Calculated properties

* non-crystalline SiO2 carrying 4.1 Si-CH3 terminations per nm² of surface, C atom (in a molecule with no bond to the surface; bonded to 3 H and C; one of 3 alike) of intact adsorbed GaEt3, coverage 0.69 per nm²: HSE06 ΔSCF on r²SCAN+rVV10 geometries (remark: not checked against measurements; one small patch, and a learned potential made the glass) core-level C 1s binding-energy shift (relative to C bonded to 3 H and C in gaseous GaEt3) -1.19 eV